DFT results

| Crystal | Symmetry | Case | Theory | Remark | Result |
|---|---|---|---|---|---|
| Ag2MnSnBr6 | R-3 | - | DFT (PBEsol) | - | hole effective mass m$_h$* harmonically averaged over directions 0.608 m_e; largest local magnetic moment (spin contribution) 4.327 Bohr magnetons; magnetocrystalline anisotropy energy (positive for an easy axis) -0.008 meV per atom; MAE density (easy axis if positive) -0.045 MJ/m³; orbital magnetic moment μ$_L$ of the most magnetic species 0.013 Bohr magnetons |
| CoHf$_4$Zn | P4/mmm | - | r2SCAN+rVV10 | - | magnetic moment per atom 0.14 Bohr magnetons per atom |
| LaLu3Cr4C2Si4 | Amm2 | - | HSE06 hybrid DFT | - | calculated band gap 0.00 eV |
| L10 CoPt | P4/mmm | point defect Mo$_\text{Pt}$, sublattice concentration 1/16 | SOGGA11 | doubtful | average DOS within approximately ±0.4 eV of the Fermi level 1.317 states/eV per atom; spin polarisation near the Fermi level -52.48 %; total spin magnetic moment of the cell 31.37 Bohr magnetons; largest local magnetic moment (spin contribution) 1.838 Bohr magnetons |